- Sb substituting for Si at the coincidence interface of Pnma NiSi(010) with two sheets of graphene, one solute atom per 1.13 nm², matched at 4:21 surface cells, rotated by 12.6°, graphene strained by 2.4% and 1%: rev-vdW-DF2 (remark: not checked against measurements; an idealized interface, with no sites tried inside the graphene) lowest segregation energy, referenced to a substitutional site in bulk NiSi (negative values favour segregation) -2.13 eV